Calculated properties

1. rhombohedral perovskite lanthanum aluminate, strontium–vacancy complex (Sr_La–V_O), q = +1: DFT (r2SCAN) avg. Bader charge (2 O sites, 2.3 Å from defect center) -1.58 e, avg. Bader charge (2 O sites, 2.4 Å from defect center) -1.58 e, avg. Bader charge (2 Al sites, 2.6 Å from defect center) 2.48 e, Q_O (Bader, single atom at r = 2.9 Å from the defect centre) -1.56 e, avg. Bader charge (4 O sites, 3.4 Å from defect center) -1.56 e, avg. Bader charge (4 O sites, 3.5 Å from defect center) -1.56 e